adsorbate-free Si(001)-(2x1), band of the Ge-H stretch of GeH bonded to three Si (one mode per cell) at the reacting site after the step NH3(g) → NH2* + H* (at neighbouring atoms of two dimers in one row (bare Ge and bare Ge)), 2.4 nm² per periodic cell / r2SCAN+rVV10 (remark: the product may have lower forms) / average bond length for the stretching mode: 1.532 Å / longitudinal interatomic force constant (Cartesian IFC) of the bond: 15.7 eV/Å²